Computed values

With RPBE, we obtain for CdPbSi2O7 [C2, monoclinic] (remark: doubtful: it includes the strain energy of another functional's geometry) a formation energy of -1.8 eV per atom.